crystal & symmetry & case & method & remark & result \\
\hline
Cu2ZnGeSe2S2 & Pmn21 & N on S's site, site 2a at 0 0.34 0.11 & r2SCAN with HSE06 band edges & - & E(0/-1) - E$_{VBM}$ 0.10 eV; E$_{CBM}$ - E(0/-1) 1.36 eV \\
Sr6Y2Ga4O15 & C2 & Mn on Ga's site, site 4c at 0.01 0.51 0.23 & r2SCAN with HSE06 band edges & further charges may be stable & E(-1/-3) - E$_{VBM}$ 4.56 eV; E$_{CBM}$ - E(-1/-3) 0.68 eV; E(-3/-4) - E$_{VBM}$ 5.19 eV; E$_{CBM}$ - E(-3/-4) 0.05 eV \\